Computed values

When BaSrZnGa (space group R3m) is calculated with r2SCAN+rVV10, the net moment is 0.21 μB/atom.